Computed values

With DFT-r2SCAN, we obtain for Lu5Ge3 in P63/mcm a crystal density of 9.96 g/cm^3, an energy above the convex hull of competing phases of -65 meV atom⁻¹, a cohesive energy per atom of 5.03 eV per atom and a density of states at the Fermi level of 0.43 per eV per atom.

With DFT-HSE06, we obtain for MgGaSbTe in R3m a theoretical lowest direct bandgap of 1.09 eV.

With r2SCAN+rVV10, we obtain for LiCu3Se3 in R-3m, rhombohedral an average volume per atom of 17.9 Å3/atom.

With r2SCAN+rVV10, quasi-harmonic to first order, we obtain for CsVN2 in Fd-3m, cubic a mean linear thermal expansion coefficient at 300 K from r2SCAN of 1.4 ×10⁻⁶ K⁻¹, a mean linear CTE (300–1000 K, r2SCAN) of 2.5 ×10⁻⁶ K⁻¹, a r2SCAN Grüneisen parameter γ at 300 K of 0.28 and an α_V B_T (300 K, r²SCAN) of 0.51 MPa/K.

With PBEsol, quasi-harmonic to first order, we obtain for CaAl2ThO6 in Pmn21, orthorhombic an average linear thermal expansion coefficient at 300 K (PBEsol) of 7.4 ×10⁻⁶ K⁻¹, a DFT-PBEsol average linear TEC in the range 300–1000 K of 9.3 ×10⁻⁶ K⁻¹, a mode-averaged Grüneisen parameter at 300 K calculated with the PBEsol functional of 1.37 and a PBEsol thermal pressure coefficient at 300 K of 4.02 MPa/K.

Calculations on NaTaF6 in Fm-3m with r2SCAN0 yield an E_form of -3.56 eV per atom.

Calculations on Bi2AuO4Br in I4/mcm, tetragonal with r2SCAN+rVV10 yield an E_form of -0.94 eV per atom.

Calculations on Na13Zn4As3 in R3m, rhombohedral with DFT-PBE yield an E_form of -0.21 eV per atom.